{"formula": "GeBiSbTe4", "case": "sheet", "xc": "r2SCAN+rVV10", "remark": "doubtful", "IP [eV]": 4.9}
{"formula": "VNi9Al2", "sg": "P4/mmm", "xc": "DFT (PBE)", "atomic volume [A^3/atom]": 11}
{"formula": "NbTe2 (niobium ditelluride)", "case": "2D slab, using the VTe2 cell parameters", "xc": "r2SCAN meta-GGA", "work function φ [eV]": 4.8}
{"formula": "NiO (nickel(II) oxide)", "sg": "R-3m", "xc": "r2SCAN+rVV10", "largest single-site spin moment (m_max) [μB]": 1.565, "observed": "ordered moment 2 μB (rhombohedral, for Ni, neutron diffraction)"}